Simulation summary

When proustite (silver orthothioarsenite) is calculated with TPSS, the mean electron mass is 0.45 electron masses.
We ran rev-vdW-DF2 on WMo3Se8 in Imm2 (remark: doubtful) and found that its mean electron mass is 0.53 electron masses.
When GaInSTe in Pmn21, orthorhombic (+3% uniaxial strain along [100], other dimensions held) is calculated with GGA-PBEsol (remark: doubtful), the mean electron mass is 0.40 electron masses.
We ran GGA-PBE on Ba2OTe in P3m1 and found that its mean electron mass is 0.35 electron masses.